Simulation summary

| compound | symmetry | system | method | remark | E_f [eV atom⁻¹] |
|---|---|---|---|---|---|
| rhombohedral NiSr2Ge | R3m, no. 160 | - | DFT-r2SCAN | - | -0.4 |
| tetragonal Sn2CuPdLa | P4/nmm, no. 129 | - | MACE-MPA-0 (machine-learned potential) | - | -0.7 |
| orthorhombic LaBrI2 | Cmcm, no. 63 | sheet, 1L | MACE-MPA-0+D3(BJ) (machine-learned potential) | - | -2.0 |
| hexagonal Cd3Pd | P63/mmc, no. 194 | - | DFT-PBEsol | - | -0.2 |
| orthorhombic Pd2FeSe2 | Ibam, no. 72 | - | DFT-r2SCAN | doubtful: it includes the strain energy of another functional's geometry | -0.2 |
| tetragonal CoRh4V4 | I4/mmm, no. 139 | - | r²SCAN+rVV10 | - | -0.3 |
| PbSi4O9 | P-6c2 | - | MACE-MPA-0 (machine-learned potential) | - | -2.7 |
| tetragonal Sn4PtNiFe2Nb4 | I-4, no. 82 | - | DFT-r2SCAN | - | -0.3 |